First-principles data

polar orthorhombic (Pca21) HfO2 with La on 6.25% of the cation sites and compensating vacancies on 1.56% of the O sites, stress-free, one quasi-random Hf30La2O63 cell, lowest unconstrained path found for polarization reversal in 32 formula units
functional: r²SCAN+rVV10
V‡ per cation site: 33.44 Å^3
calculated band-gap energy (at the transition state): 4.1 eV

layered hexagonal polymorph of Al₀.₆₇Sc₀.₃₃N (kept unbuckled) with beryllium on 6.25% of the metal sites and 2.08% of the nitrogen sites vacant for charge balance, cell and ions relaxed to zero stress, single Al₂₉Sc₁₆Be₃N₄₇ SQS cell
functional: r²SCAN+rVV10
cell volume divided by the number of cation sites: 21.65 Å^3
c/a ratio: 1.257

polar o-HfO₂ co-doped on the cation sublattice with La (3.12%) and Ta (3.12%), zero stress, single Hf₃₀LaTaO₆₄ SQS, lowest-energy unconstrained switching path found, 32 f.u. reversed
functional: r²SCAN+rVV10
V‡ per cation site: 33.21 Å^3
calculated band-gap energy (at the transition state): 4.2 eV

Pca21-phase ZrO₂ doped with 6.25% Y and 3.12% Ge (cation-site basis) and containing 1.56% compensating O vacancies (O-site basis), no applied stress, one quasirandom Zr₂₉Y₂GeO₆₃ supercell, single-domain homogeneous reversal, Pbcm-mediated, O crossing from one side of the cation planes to the other
functional: r²SCAN+rVV10
V‡ per cation site: 33.33 Å^3
calculated band-gap energy (at the transition state): 3.9 eV

gadolinium-doped wurtzite AlN (8.33% of cation sites), (0001) thin film, in-plane biaxial strain -2%, one Al₄₄Gd₄N₄₈ quasirandom supercell, homogeneous ferroelectric switching along the path through the planar h-BN-like configuration
functional: r²SCAN+rVV10
remark: 4f levels left out
V‡ per cation site: 19.74 Å^3
c/a ratio in the transition-state geometry: 1.522
calculated band-gap energy (at the transition state): 3.1 eV

polar orthorhombic (Pca21) ZrO₂ with Y on 6.25% of the cation sites and compensating vacancies on 1.56% of the O sites, film orientation (001), +3% biaxial strain, single quasi-random Zr₃₀Y₂O₆₃ supercell, lowest unconstrained path located for switching 32 formula units
functional: r²SCAN+rVV10
V‡ per cation site: 35.86 Å^3
calculated band-gap energy (at the transition state): 3.9 eV

Sn-doped polar orthorhombic Hf₀.₅Zr₀.₅O₂ (Pca2₁) with Sn on 18.8% of cation sites, fully relaxed at zero stress, one Hf₁₃Zr₁₃Sn₆O₆₄ special quasirandom structure, uniform switching path that exchanges the polar and spacer layers
functional: r²SCAN+rVV10
V‡ per cation site: 35.36 Å^3
calculated band-gap energy (at the transition state): 4.5 eV

Lu,Nb co-doped antipolar orthorhombic Pbca Hf₀.₅Zr₀.₅O₂ with 12.5% Lu and 12.5% Nb on the cation sites, cell and ions relaxed to zero stress, single Hf₁₂Zr₁₂Lu₄Nb₄O₆₄ SQS cell
functional: r²SCAN+rVV10
cell volume divided by the number of cation sites: 33.29 Å^3

polar o-HfO₂ co-doped on the cation sublattice with Y (6.25%) and Nb (6.25%), no applied stress, one quasirandom Hf₂₈Y₂Nb₂O₆₄ supercell, single-domain homogeneous reversal, Pbcm-mediated, O crossing from one side of the cation planes to the other
functional: r²SCAN+rVV10
V‡ per cation site: 32.54 Å^3
calculated band-gap energy (at the transition state): 3.7 eV

In-doped AlN in the planar-constrained layered hexagonal phase (8.33% overall cation substitution, dopants only in every other (0001) plane), unstrained Al₄₄In₄N₄₈ supercell
functional: r²SCAN+rVV10
cell volume divided by the number of cation sites: 20.26 Å^3
c/a ratio: 1.274

Y- and F-doped o-HfO₂ (Pca2₁), Y on 3.12% of cation sites and F on 1.56% of anion sites, fully relaxed at zero stress, one Hf₃₁YO₆₃F special quasirandom structure, uniform switching path that exchanges the polar and spacer layers
functional: r²SCAN+rVV10
remark: another path to the same state is lower
V‡ per cation site: 35.36 Å^3
calculated band-gap energy (at the transition state): 5.5 eV

cerium-doped tetragonal-phase ZrO₂ (P42/nmc), doping level 25% of cation sites, cell and ions relaxed to zero stress, single Zr₂₄Ce₈O₆₄ SQS cell
functional: r²SCAN+rVV10
cell volume divided by the number of cation sites: 35.22 Å^3

Sn-doped polar orthorhombic HfO₂ (Pca2₁) with Sn on 12.5% of cation sites, zero stress, single Hf₂₈Sn₄O₆₄ SQS, lowest-energy unconstrained switching path found, 32 f.u. reversed
functional: r²SCAN+rVV10
remark: the saddle is unconfirmed
V‡ per cation site: 35.01 Å^3
calculated band-gap energy (at the transition state): 4.9 eV

gadolinium-doped wurtzite AlN (33.3% of cation sites), film orientation (0001), +3% biaxial strain, single quasi-random Al₃₂Gd₁₆N₄₈ supercell, lowest unconstrained path located for switching 48 formula units
functional: r²SCAN+rVV10
remark: 4f levels left out
V‡ per cation site: 26.72 Å^3
c/a ratio in the transition-state geometry: 1.502
calculated band-gap energy (at the transition state): 2.6 eV

Si-doped polar orthorhombic Hf₀.₅Zr₀.₅O₂ (Pca2₁) with Si on 3.12% of cation sites, no applied stress, one quasirandom Zr₁₆Hf₁₅SiO₆₄ supercell, single-domain homogeneous reversal, Pbcm-mediated, O crossing from one side of the cation planes to the other
functional: r²SCAN+rVV10
V‡ per cation site: 32.49 Å^3
calculated band-gap energy (at the transition state): 4.5 eV

antipolar orthorhombic (Pbca) ZrO2 with Al on 6.25% of the cation sites, Y on 6.25% of the cation sites and compensating vacancies on 3.12% of the O sites, stress-free, one quasi-random Zr28Al2Y2O62 cell
functional: r²SCAN+rVV10
cell volume divided by the number of cation sites: 33.56 Å^3

polar o-ZrO₂ co-doped on the cation sublattice with Gd (12.5%) and Nb (12.5%), fully relaxed at zero stress, one Zr₂₄Gd₄Nb₄O₆₄ special quasirandom structure, uniform switching path that exchanges the polar and spacer layers
functional: r²SCAN+rVV10
remark: 4f levels left out
V‡ per cation site: 34.64 Å^3
calculated band-gap energy (at the transition state): 3.6 eV

germanium-doped ZrO₂, antipolar orthorhombic phase (Pbca), dopant concentration 6.25% of cation sites, εxx = εyy = +1% referred to the polar phase's (001) plane, this phase's own lowest-energy orientation, one SQS realization, Zr₃₀Ge₂O₆₄
functional: r²SCAN+rVV10
cell volume divided by the number of cation sites: 33.81 Å^3
average in-plane normal stress, (σ1 + σ2)/2, tension positive: 5.7 GPa

HfO₂:La (6.25 cat%) in the monoclinic P21/c phase with compensating V_O on 1.56% of sites, εxx = εyy = +2% referred to the polar phase's (111) plane, this phase's own lowest-energy orientation, one SQS realization, Hf₃₀La₂O₆₃
functional: r²SCAN+rVV10
cell volume divided by the number of cation sites: 33.82 Å^3
average in-plane normal stress, (σ1 + σ2)/2, tension positive: -2.0 GPa

polar orthorhombic (Pca21) HfO2 with Gd on 12.5% of the cation sites and Ta on 12.5% of the cation sites, stress-free, one quasi-random Hf24Gd4Ta4O64 cell, uniform polarization reversal through the tetragonal structure
functional: r²SCAN+rVV10
remark: 4f levels left out
V‡ per cation site: 33.89 Å^3
calculated band-gap energy (at the transition state): 4.3 eV

wurtzite GaN with Ca on 12.5% of the cation sites and Hf on 12.5% of the cation sites, stress-free, one quasi-random Ga36Ca6Hf6N48 cell, uniform polarization reversal through the layered hexagonal structure
functional: r²SCAN+rVV10
V‡ per cation site: 24.04 Å^3
c/a ratio in the transition-state geometry: 1.358
calculated band-gap energy (at the transition state): 1.5 eV

(Ca, Si) co-doped layered hexagonal AlN with 8.33% Ca and 8.33% Si on the cation sites, layers held flat, wz (0001) in-plane lattice, ε∥ = +2%, 1 SQS, Al₄₀Ca₄Si₄N₄₈
functional: r²SCAN+rVV10
cell volume divided by the number of cation sites: 19.37 Å^3
c/a ratio: 1.361
average in-plane normal stress, (σ1 + σ2)/2, tension positive: -20.4 GPa

Pca21-phase ZrO₂ doped with 3.12% La and 3.12% Gd (cation-site basis) and containing 1.56% compensating O vacancies (O-site basis), zero external stress, single Zr₃₀LaGdO₆₃ SQS cell, concerted ferroelectric switching via tetragonal geometry
functional: r²SCAN+rVV10
remark: 4f levels left out
V‡ per cation site: 34.52 Å^3
calculated band-gap energy (at the transition state): 4.0 eV

polar orthorhombic (Pca21) HfO₂ with Sr on 6.25% of the cation sites and compensating vacancies on 3.12% of the O sites, fully relaxed at zero stress, one Hf₃₀Sr₂O₆₂ special quasirandom structure, uniform switching path that exchanges the polar and spacer layers
functional: r²SCAN+rVV10
remark: the band's highest image may be no saddle
V‡ per cation site: 33.81 Å^3
calculated band-gap energy (at the transition state): 4.5 eV